Calculated properties

* Ti2MoAu (Fm-3m), neutral titanium vacancy, 32 atoms per supercell, pure elements as reference: MACE-MPA-0 (machine-learned potential) formation energy 2.60 eV